Simulation summary

DFT-r2SCAN gives Mo2PtSe2Te4 (P-6m2) (+2% (0001) biaxial strain, out-of-plane dimension fixed) a N(E) within ~0.2 eV of EF of 0.342 states/eV per atom.

DFT-HSE06 predicts that Y4PdO7 (C2/m) has a theoretical band-gap energy of 2.47 eV.

DFT (LDA) predicts that Np2Pt2Sn (P4/mbm) has a volume per atom of 20.7 Å^3/atom.

DFT-r2SCAN gives Ga7P6Sb (R3m) (remark: doubtful: the gap is so narrow that the bands may be inverted) an average electron effective mass of 0.20 m_0.

DFT-PBEsol gives TaIr3O8 (R-3) a N(E) within ~0.4 eV of EF of 0.413 states/eV per atom, a G_VRH of 120.0 GPa, a VRH Young's modulus of 319.7 GPa, a second-order elastic constant C11 of 492.2 GPa, a second-order elastic constant C12 of 179.0 GPa and a second-order elastic constant C13 of 283.0 GPa.

DFT (LDA) gives MnMg2Cl6 (C2/m) (ferromagnetic (001) sheets with alternating magnetization) a magnetic moment of 0.00 μB per atom.

r²SCAN+D4 predicts that C6H2B2Cl2Se4 (P-1) (at 2 GPa) (remark: doubtful) has a hole conductivity effective mass (directional harmonic mean) of 1.998 m_0.

DFT-PBEsol predicts that SnCuNi2 (Pmmn) has a N(E) within ~0.2 eV of EF of 0.526 states/eV per atom.